Simulation summary

r²SCAN+rVV10 predicts that HfBr4 adsorbed on amorphous HfO2 with 6.7 OH per nm² (coverage 0.84 per nm², intact) (remark: one small patch, and a learned potential made the glass) has a shortest bond from adsorbate Br to surface Hf of 2.97 Å, a shortest bond from adsorbate Hf to surface O of 2.13 Å, a shortest hydrogen bond (O-H···Br, from the surface's H to the acceptor) of 2.40 Å and a largest change in Br-Hf bond length on adsorption of 0.214 Å.